Simulation summary

With r2SCAN+rVV10, we obtain for an Al atom (in C4H10Al; bonded to 2 C, and to 2 O of the surface) of reacted AlEt3 (split into C4H10Al (on Cu and O) and C2H5O (with O from the slab, with no bond to the surface)) on bare Cu2O(111) surface (θ = 0.81 nm⁻²) (remark: another termination may be more stable; the surface is metastable, as it has a lower form; other products may be lower) a shortest bond length Al-C of 2.00 Å, a longest bond length Al-C of 2.01 Å, a shortest bond length Al-O (to the surface) of 1.80 Å, a longest bond length Al-O (to the surface) of 1.83 Å and a height above the adsorbate-free surface's top heavy atom of 1.4 Å.